A sulfur substitutional on oxygen (SO) (next to 2 Cr, 1 Sc and 1 Zn) in ScZnCrO₄ (No. 74) (1 in 16) was studied in PBEsol+DMFT, where its largest screened d-shell local moment in the paramagnetic phase equals 2.908 μ_B and its instantaneous d-shell moment (maximum over sites) equals 3.074 μ_B.
Neutral iron on the manganese site (FeMn) (site 2 of 2) in Mn₃FeNi₁₂ (No. 65) (32-atom cell) was studied in PBEsol+DMFT, where its largest screened d-shell local moment in the paramagnetic phase equals 3.495 μ_B and its instantaneous d-shell moment (maximum over sites) equals 3.662 μ_B.
A neutral missing platinum atom (VPt) (site 4 of 4) in Ta₂Pt₉Ni (No. 123) (24-atom cell) was studied in PBEsol+DMFT, where its largest screened d-shell local moment in the paramagnetic phase equals 0.845 μ_B and its instantaneous d-shell moment (maximum over sites) equals 1.076 μ_B.
A neutral missing aluminum atom (VAl) (11-fold site) in ScFeAl₅ (No. 123) (28-atom cell) was studied in PBEsol+DMFT, where its largest screened d-shell local moment in the paramagnetic phase equals 0.410 μ_B and its instantaneous d-shell moment (maximum over sites) equals 1.719 μ_B.